Computed values

| Formula | Symmetry | Case | Functional | Remark | Result |
|---|---|---|---|---|---|
| Ni₂Al₃ | P3̄m1 | Zn impurity, rich limits set by the pure elements or spontaneous vacancies, ignoring other compounds | RPBE on r2SCAN geometries | the same calculation in r2SCAN missed its lab check; this route is in doubt | Ni-rich equilibrium activation enthalpy of diffusion via V_Ni, with its most stable site as the zero of energy 6.06 eV; equilibrium activation energy Q for diffusion via Al vacancies in the Ni-rich limit, measured from its lowest-energy site 2.45 eV; equilibrium activation energy Q for diffusion via Ni vacancies in the Al-rich limit, measured from its lowest-energy site 2.95 eV; Al-rich equilibrium activation enthalpy of diffusion via V_Al, with its most stable site as the zero of energy 4.30 eV |
| Ni₂Si | Pnma | Ge impurity, rich limits set by the pure elements or spontaneous vacancies, ignoring other compounds | r2SCAN | this method missed its lab check | Ni-rich equilibrium activation enthalpy of diffusion via V_Ni, with its most stable site as the zero of energy 5.34 eV; equilibrium activation energy Q for diffusion via Ni vacancies in the Si-rich limit, measured from its lowest-energy site 2.18 eV |